Computed values

Within DFT (r2SCAN), TlBi in P2₁/m is found to have a density of 10.53 g/cm³, an energy above competing phases of 33 meV/atom, a cohesive energy of 2.17 eV/atom and a states at Fermi level of 0.42 per eV per atom.
Within r2SCAN+U, CuWO4 in P-1 is found to have a density of 6.15 g/cm³ and an energy above competing phases of 56 meV/atom. In experiments on CuWO4 (distorted wolframite, P-1), the density is 7.79 g/cm³ (single crystal, X-ray density, X-ray diffraction).